Simulation summary

Q: What does HSE06 on r2SCAN geometries give for an O atom (bonded to 1 In, 2 Ga and 1 Zn; 3.37 Å from the defect) at interstitial H (charge -1; as a hydroxyl; nearest metals Zn at 2.4 Å, In at 2.6 Å, In at 2.6 Å, Zn at 2.8 Å and In at 3.2 Å) in amorphous form of InGaZnO<sub>4</sub> (remark: such values missed their lab check; a learned potential made the glass; it may ionize in a larger cell; metals trap two of the electrons, and in HSE06 such forms are almost never as stable as charge +1; includes a lasting rearrangement of the glass)?
A: The quadrupole coupling C_Q of ¹⁷O is 3.87 MHz.